Calculated properties

| compound | symmetry | method | average volume per atom [Å^3/atom] |
|---|---|---|---|
| HfNb₂CN₂ | No. 107 | optPBE-vdW | 11.5 |